First-principles data

Formula  Case  Theory  Remark  Shortest distance from the molecule's Hf to an inhibitor's N [Å]  Height of the precursor's Hf above the undisturbed layer's top heavy atom [Å]  Net Bader charge of the adsorbed molecule [e]
bare Rh(111)  tetrakis(dimethylamido)hafnium adsorbed on a full inhibitor layer of aniline (bound by aniline → C6H6N* + ½ H2; 3.0 per nm²), less one molecule per cell,, 0.99 nm² cell  r2SCAN+rVV10  r2SCAN+rVV10's magnetism here may be an artefact  2.54  2.4  0.13